amorphous 78.7SiO2–9.3P2O5–12TiO2 (mol%) | DFT (r2SCAN) (remark: a learned potential made the glass) | static dielectric constant 4.54
amorphous Sb12Te58Se30 | DFT (r2SCAN) (remark: a learned potential made the glass) | static dielectric constant 38.5
amorphous Ge32As13Te55 | DFT (r2SCAN) (remark: a learned potential made the glass) | static dielectric constant 23.1
amorphous Hf50W27Ba23 oxide | DFT (r2SCAN) (remark: a learned potential made the glass) | static dielectric constant 14.1
amorphous 75.8ZrO2–24.2Al2O3 (mol%) | DFT (r2SCAN) (remark: a learned potential made the glass) | static dielectric constant 18.8
amorphous 86ZrO2-14HfO2 (mol%) | DFT (r2SCAN) (remark: a learned potential made the glass) | static dielectric constant 24.0
amorphous Si46Al36Mg18 oxide | DFT (r2SCAN) (remark: a learned potential made the glass) | static dielectric constant 6.28
amorphous 72.2ZnO–16.7SnO2–7.2Al2O3–3.9Ga2O3 (mol%) | DFT (r2SCAN) (remark: a learned potential made the glass) | static dielectric constant 13.1
amorphous In79Ga13Al8 oxide | DFT (r2SCAN) (remark: a learned potential made the glass) | static dielectric constant 15.7
amorphous 58.2SiO2–17Y2O3–12.8Al2O3–12.1La2O3 (mol%) | DFT (r2SCAN) (remark: a learned potential made the glass) | static dielectric constant 11.3
amorphous Si33Ge32Te35 | DFT (r2SCAN) (remark: a learned potential made the glass) | static dielectric constant 18.5
amorphous Al0.64Si0.24Ca0.12O1.193N0.244 | DFT (r2SCAN) (remark: a learned potential made the glass) | static dielectric constant 8.31
amorphous Si0.83Al0.17O0.572N0.895 | DFT (r2SCAN) (remark: a learned potential made the glass) | static dielectric constant 7.35
amorphous 34.2In2O3–30.9ZnO–17.4SnO2–17.4WO3 (mol%) | DFT (r2SCAN) (remark: a learned potential made the glass) | static dielectric constant 18.9
amorphous Si0.95B0.05O0.573N0.935 | DFT (r2SCAN) (remark: a learned potential made the glass) | static dielectric constant 6.71
amorphous Sb40Ge13Se47 | DFT (r2SCAN) (remark: a learned potential made the glass) | static dielectric constant 29.3
amorphous Si0.71Zr0.24Y0.05O0.556N0.946 | DFT (r2SCAN) (remark: a learned potential made the glass) | static dielectric constant 11.6
amorphous 59.9SiO2–27.1ZrO2–13Al2O3 (mol%) | DFT (r2SCAN) (remark: a learned potential made the glass) | static dielectric constant 7.41
amorphous Si0.81Mg0.19O1.339N0.314 | DFT (r2SCAN) (remark: a learned potential made the glass) | static dielectric constant 5.77
amorphous 78.3HfO2–15.9TiO2–5.8Sc2O3 (mol%) | DFT (r2SCAN) (remark: a learned potential made the glass) | static dielectric constant 20.3
amorphous 12HfO2-88TeO2 (mol%) | DFT (r2SCAN) (remark: a learned potential made the glass) | static dielectric constant 21.4
amorphous 76Al2O3-24B2O3 (mol%) | DFT (r2SCAN) (remark: a learned potential made the glass) | static dielectric constant 6.91
amorphous 78.6Ta2O5–21.4ZrO2 (mol%) | DFT (r2SCAN) (remark: a learned potential made the glass) | static dielectric constant 19.4
amorphous Zr69Nb31 oxide | DFT (r2SCAN) (remark: a learned potential made the glass) | static dielectric constant 24.8